a-GaZnO (Ga:Zn = 2:1), Zn atom (bonded to 4 O; 3.38 Å from the defect) at an O vacancy (charge 0; the missing O was bonded to 3 Ga; nearest metals Ga at 1.4 Å, Ga at 1.6 Å, Ga at 2.3 Å, Ga at 3.4 Å and Zn at 3.4 Å) by LAK on r2SCAN geometries (remark: such values missed their lab check; a learned potential made the glass) => ⁶⁷Zn NQCC (C_Q) -15.9 MHz
CH3F on Si-terminated h-MoSi2(10-11) by detailed balance with unit sticking on rev-vdW-DF2 (remark: this method missed its lab check on binding energies) => log₁₀ of the desorption rate coefficient in s⁻¹ at 200 °C 12.0, log₁₀ of the desorption rate coefficient in s⁻¹ at 300 °C 12.3, log₁₀ of the desorption rate coefficient in s⁻¹ at 400 °C 12.4
bare Cu(111) slab, reaction HfCp(NMe2)3 → C11H22HfN3* + H* (by C-H scission; HfCp(NMe2)3 = (cyclopentadienyl)tris(dimethylamido)hafnium) at a full inhibitor layer of hexanethiol (bound by HexSH → C6H13S* + ½ H2; 6.1 per nm²), 1.48 nm² slab cell, gas phase at 10 Pa by transition-state theory on rev-vdW-DF2//r2SCAN+rVV10 (remark: not checked against measurements; a surface atom is drawn up, over an unknown barrier; from a constrained structure, not a true saddle; its electronic state is in doubt; the final products' energy is unknown; with estimated vibrations) => base-10 logarithm of the per-site net rate in s⁻¹ at 150 °C, assuming no competing reactions -53.1, base-10 logarithm of the per-site net rate in s⁻¹ at 250 °C, assuming no competing reactions -43.5, base-10 logarithm of the per-site net rate in s⁻¹ at 350 °C, assuming no competing reactions -36.9
silicon oxidation by aqueous H2O2 in the cluster approximation (Si-Si bond of Si(OH)3-SiH3), oxidation via a stepwise pathway, no additional explicit solvent water, etchant at 1 M by ωB97M-V/C-PCM//B3LYP-D4 (remark: this method missed its lab check) => free energy of the pre-reaction complex with respect to the isolated reactants at 25 °C 19.1 kJ/mol, activation free energy ΔG‡ from the isolated reactants to TS1 at 25 °C (H transfer with formation of the Si-O bond) 125.4 kJ/mol, Gibbs free energy change for forming the intermediate adduct from the separated reactants at 25 °C 75.9 kJ/mol, Gibbs free energy of TS2 (Si–O formation, Si–Si and O–O cleavage, H transfer) relative to the separated reactants at 25 °C 103.9 kJ/mol, Gibbs free energy change from the separated reactants to the product complex at 25 °C -539.6 kJ/mol
freestanding anatase (I41/amd) TiO2 (100) slab with 3 cation layers, unpassivated by PBEsol on r2SCAN+rVV10 geometries (remark: not checked against measurements; it may have no barrier to the lower form; these methods wrongly put other TiO2 phases below rutile; only metastable) => relative energy with respect to the bulk rutile phase (P42/mnm) 522.1 meV per cation
the reaction cyclo[CH2CH2CH2CH2CH2]* → cyclo[CH2CH2CH2CH2CH]* + H* on Ir(211) by harmonic transition-state theory on optB88-vdW//rev-vdW-DF2 (remark: the same calculation in rev-vdW-DF2 missed its lab check on barriers) => lg(k_fwd/s⁻¹) at 200 °C 7.9, lg(k_fwd/s⁻¹) at 300 °C 8.5, lg(k_fwd/s⁻¹) at 400 °C 9.0, log10(k_rev/s⁻¹) at 300 °C, per site at unit coverages 3.8, log10 of the reaction probability per incident gas molecule at 300 °C -0.5
HfO2 (space group Pca21), Ta on Hf's site by r²SCAN => Q_Bader(Ta), q = +1 3.05 e, Q_Bader(Ta), q = 0 2.65 e, Q_Bader(Ta), q = -1 2.23 e, Q_Bader(Ta), q = -3 1.59 e, Q_Bader(Ta), q = -5 1.11 e
gas-phase electron-impact dissociative ionization AlO(OH) + e⁻ → O⁺ + Al(OH) + 2e⁻ by CCSD(T)//ωB97X-D3(BJ) (remark: not checked against measurements) => thermochemical onset at 0 K 17.85 eV